Calculated properties

- TaScCN (P4/mmm, tetragonal), spin-orbit: if heavy: the Boltzmann equation for a metal (on r2SCAN's electron-phonon coupling, with PBEsol's spin-orbit correction) phonon-limited electrical resistivity at 300 K (r2SCAN, including any spin-orbit correction) 16.48 micro-ohm cm, ρel-ph (T = 300 K, lowest-resistivity direction) 13.82 micro-ohm cm, maximum-to-minimum directional resistivity ratio 1.32, electron MFP at 300 K (r²SCAN, incl. SOC correction if any) 7.0 nm, electron transport relaxation time τtr at 300 K (Drude model, r2SCAN, incl. any SOC correction) 7.7 fs, 300 K resistivity of 8-nm-wide square nanowires from r2SCAN, corrected for spin-orbit interaction where applicable 20.4 micro-ohm cm
- Pb4Sn2SbAsO13 (C2): r2SCAN volume 14 Å³/atom
- TiHf3N4(100) surface (Pm-3m, cubic): r2SCAN surface energy per unit area 1.6 J m-2
- MgTb2Ge2H (P4/mbm, tetragonal): PBEsol G 64 GPa, elastic modulus 153 GPa
- Sn4PtNi2 (R-3m, rhombohedral): r2SCAN G 52 GPa, elastic modulus 135 GPa
- Cu3Au3Ta2Te8 (R3m), temperature: 600, bands: hse06, carriers: holes, doping: 19: strained cells' levels (r2SCAN, without spin-orbit coupling) DP constant for holes 1.2 eV
- VBa2SbO6 (Fm-3m, cubic), temperature: 300, grain: 50: Boltzmann equation in PET-OMat, on a structure that the potential relaxed and DFT didn't mean phonon thermal conductivity κph at 300 K from the Peierls-Boltzmann equation with a learned interatomic potential 5.01 W m-1 K-1, largest eigenvalue of the κl tensor at 300 K (MLIP + BTE) 5.01 W m-1 K-1, Boltzmann-transport lattice thermal conductivity κl along the poorest-conducting direction at 300 K from a machine-learned force field 5.01 W m-1 K-1, max-to-min anisotropy ratio of the phonon thermal conductivity at 300 K from BTE calculations with a machine-learned force field 1.00, κL,avg (300 K, isotopically pure, BTE, MLIP) 5.02 W m-1 K-1, mean frequency-normalised phonon linewidth at 300 K from MLIP-based Boltzmann transport 2.90 %
- CmO2 (Fm-3m, cubic): r2SCAN bulk modulus B0 166 GPa
- KMoO3 (Pm-3m): r2SCAN formation energy -2.2 eV per atom
- t-sodium thiophosphate(101) surface: r2SCAN+rVV10 ionization potential 4.5 eV
- NbVO4 (I41md): r2SCAN largest site-resolved magnetic moment 1.47 μ_B, μ0M 0.35 T, energy gain of the FM state over the most stable alternative spin configuration 8 meV per magnetic atom
- Ga2Ti8GeO21 (Imm2): B3LYP total (electronic + ionic) dielectric constant 22